When an O dangling bond (backed by one Si) with added H near the interface of SiO2 on Si(001) under 1.5% biaxial compression (5.4 Å into the a-SiO2 from interface 1) is calculated with HISS (remark: one site in one model; shallow levels aren't counted; a lower structure may be missing), the q for all E_F within the Si band gap is 0.00 e. When the band of the Si-O stretch of O bonded to Hf and Si (mixed with the Hf-O stretch of O bonded to Hf and Si; one mode per cell) at the reacting site before the step O-HfCl3* + H2 → O-HfHCl2* + HCl (earlier: HfCl4 binds at O-H and loses Cl as HCl) on alpha-cristobalite SiO2 (101) surface carrying 4.9 × 10¹⁴ single silanols/cm² (1.6 nm² per periodic cell) is calculated with HSE06-D3(BJ), the avg. bond length (stretching bonds) is 1.617 Å.